Calculated properties

1. tetragonal CdKP (space group P4/nmm): DFT (LDA) CBM effective mass 0.11 mₑ